Calculated properties

| crystal | functional | log10 of the forward rate constant in s⁻¹ at 200 °C | log10 of the forward rate constant in s⁻¹ at 300 °C | log10 of the forward rate constant in s⁻¹ at 400 °C | common logarithm of the rate constant of the back reaction in s⁻¹ per site, at 300 °C and unit coverages |
|---|---|---|---|---|---|
| the reaction CH3C(CH3)OH* → CH3C(CH2)OH* + H* on Cu(111) | harmonic transition-state theory on RPBE//rev-vdW-DF2 | 13.0 | 13.1 | 13.1 | 8.4 |